{"formula": "AlGaB₂P₄", "sg": "Cm, no. 8", "case": "(0 1 0) surface plane, 5.2 Å thick", "xc": "DFT-PBEsol", "surface formation energy [J/m²]": 1.15}
{"formula": "CdHg4S5", "sg": "Cm", "case": "(010) surface, 6.2 Å film", "xc": "DFT-HSE06", "surface formation energy [J/m²]": 0.28}
{"formula": "Ni₇Pd", "sg": "R3̄m, no. 166", "case": "(112̄0) surface plane, 5.0 Å thick", "xc": "DFT-PBEsol", "surface formation energy [J/m²]": 2.47}
{"formula": "cubic AlNaCs₂F₆", "case": "(1 1 0) surface plane, 6.1 Å thick", "xc": "BEEF-vdW", "remark": "doubtful: it includes the strain energy of another functional's geometry", "surface formation energy [J/m²]": 0.40}
{"formula": "Nb₂ScB₄", "sg": "Immm, no. 71", "case": "(0 1 0) surface plane, 6.7 Å thick", "xc": "PET-OMAD-S (machine-learned potential)", "surface formation energy [J/m²]": 3.55}
{"formula": "Zr₅CN₄", "sg": "Immm, no. 71", "case": "(0 1 0) surface plane, 6.9 Å thick", "xc": "PET-OMAD-S (machine-learned potential)", "surface formation energy [J/m²]": 1.52}
{"formula": "Nb₇Ta", "sg": "I4/mmm, no. 139", "case": "(1 0 0) surface plane, 11.6 Å thick", "xc": "r²SCAN+SOC", "remark": "doubtful: it includes the strain energy of another functional's geometry", "surface formation energy [J/m²]": 2.28}
{"formula": "SnTe₂", "sg": "P3̄m1, no. 164", "case": "(101̄1) surface plane, 9.3 Å thick", "xc": "DFT-HSE06", "remark": "doubtful: it includes the strain energy of another functional's geometry", "surface formation energy [J/m²]": 0.40}
{"formula": "LaKSSe", "sg": "R3m, no. 160", "case": "(112̄0) surface plane, 10.8 Å thick", "xc": "DFT (LDA)", "remark": "doubtful: it includes the strain energy of another functional's geometry", "surface formation energy [J/m²]": 0.74}
{"formula": "K₂HSBr", "sg": "P2₁/m, no. 11", "case": "(0 1 0) surface plane, 9.6 Å thick", "xc": "mBEEF", "remark": "doubtful: it includes the strain energy of another functional's geometry", "surface formation energy [J/m²]": 0.26}
{"formula": "GaFe₃Ta₂", "sg": "P6₃/mmc, no. 194", "case": "(101̄0) surface plane, 12.5 Å thick", "xc": "r²SCAN+rVV10", "remark": "doubtful: it includes the strain energy of another functional's geometry", "surface formation energy [J/m²]": 3.31}
{"formula": "AuPtCa₂", "sg": "P4/mmm, no. 123", "case": "(1 1 0) surface plane, 12.4 Å thick", "xc": "r²SCAN+SOC", "surface formation energy [J/m²]": 0.79}
{"formula": "RhLaGe", "sg": "C2/m, no. 12", "case": "(0 0 1) surface plane, 20.7 Å thick", "xc": "optPBE-vdW", "remark": "doubtful: it includes the strain energy of another functional's geometry", "surface formation energy [J/m²]": 0.90}
{"formula": "GaPdNb", "sg": "I4mm, no. 107", "case": "(1 1 0) surface plane, 8.2 Å thick", "xc": "DFT-PBEsol", "surface formation energy [J/m²]": 1.94}
{"formula": "AlP", "sg": "P4₂/mnm, no. 136", "case": "(0 0 1) surface plane, 15.6 Å thick", "xc": "DFT-HSE06", "surface formation energy [J/m²]": 0.92}
{"formula": "Mg5In", "sg": "Amm2", "case": "(100) surface, 4.8 Å film", "xc": "SevenNet-0 (machine-learned potential)", "surface formation energy [J/m²]": 0.60}
{"formula": "Mo₃W", "sg": "Fm3̄m, no. 225", "case": "(1 1 0) surface plane, 6.7 Å thick", "xc": "EAM (force field)", "surface formation energy [J/m²]": 2.29}
{"formula": "SnBiSe3", "sg": "P21/m", "case": "(010) surface, 8.1 Å film", "xc": "r²SCAN+D3(BJ)+SOC", "remark": "doubtful: it includes the strain energy of another functional's geometry", "surface formation energy [J/m²]": 0.32}
{"formula": "Bi3SeS3", "sg": "P21/m", "case": "(010) surface, 3.8 Å film", "xc": "rev-vdW-DF2", "remark": "doubtful: it includes the strain energy of another functional's geometry", "surface formation energy [J/m²]": 0.32}
{"formula": "InKSbH", "sg": "R3m, no. 160", "case": "(112̄0) surface plane, 9.1 Å thick", "xc": "r²SCAN+D3(BJ)", "surface formation energy [J/m²]": 0.49}
{"formula": "BiZnSrH", "sg": "P3m1, no. 156", "case": "(112̄0) surface plane, 13.5 Å thick", "xc": "DFT-r2SCAN", "surface formation energy [J/m²]": 0.57}
{"formula": "RhPd5", "sg": "P4/mmm", "case": "(101) surface, 10.6 Å film", "xc": "r²SCAN+SOC", "remark": "doubtful: it includes the strain energy of another functional's geometry", "surface formation energy [J/m²]": 1.91}
{"formula": "SrRuGe3", "sg": "P63/mmc", "case": "(11-20) surface, 6.1 Å film", "xc": "DFT-PBEsol", "surface formation energy [J/m²]": 0.91}
{"formula": "PtCu3", "sg": "Pm-3m", "case": "(111) surface, 4.2 Å film", "xc": "AM05", "surface formation energy [J/m²]": 2.06}
{"formula": "hcp Hf", "sg": "P63/mmc", "case": "(0001) surface, 10.0 Å film", "xc": "PET-OMat-S (machine-learned potential)", "surface formation energy [J/m²]": 1.84}
{"formula": "RuNbTa₂", "sg": "Fm3̄m, no. 225", "case": "(1 1 0) surface plane, 11.3 Å thick", "xc": "DFT-PBEsol", "surface formation energy [J/m²]": 2.83}
{"formula": "AlCdAsSe", "sg": "R3m, no. 160", "case": "(112̄0) surface plane, 6.2 Å thick", "xc": "DFT-r2SCAN", "surface formation energy [J/m²]": 0.59}
{"formula": "ZnZr₂N", "sg": "Cmcm, no. 63", "case": "(0 0 1) surface plane, 4.4 Å thick", "xc": "PET-MAD-S 1.6 (machine-learned potential)", "surface formation energy [J/m²]": 1.73}
{"formula": "Zn₂Fe", "sg": "I4₁/amd, no. 141", "case": "(0 0 1) surface plane, 10.9 Å thick", "xc": "MACE-MPA-0 (machine-learned potential)", "surface formation energy [J/m²]": 1.59}
{"formula": "In₂NiY", "sg": "Cmcm, no. 63", "case": "(0 0 1) surface plane, 14.5 Å thick", "xc": "DFT-HSE06", "remark": "doubtful: it includes the strain energy of another functional's geometry", "surface formation energy [J/m²]": 1.45}
{"formula": "AlAgMg₂Se₄", "sg": "I4̄2m, no. 121", "case": "(1 0 0) surface plane, 14.9 Å thick", "xc": "DFT-PBEsol", "surface formation energy [J/m²]": 0.72}
{"formula": "AuGa", "sg": "Pnma", "case": "(110) surface, 6.2 Å film", "xc": "PET-MAD-S 1.6 (machine-learned potential)", "surface formation energy [J/m²]": 0.82}